Compound	Space group	Functional	Result	experiment
LaLuNi6Cu4	P6/mmm, No. 191	r2SCAN	mass density 9.178 g cm⁻³; mean NN distance 2.485 angstrom; lattice parameter a 4.951 angstrom; c-axis length 7.844 angstrom; mean La–neighbor distance (18 nearest neighbors) 3.072 angstrom; mean Lu–neighbor distance (18 nearest neighbors) 3.045 angstrom	-
GaTe	Fmm2, No. 42	rev-vdW-DF2	E_f -0.3 eV atom⁻¹	GaTe (C2/m): formation enthalpy = -78 kJ/mol (298 K, calorimetry)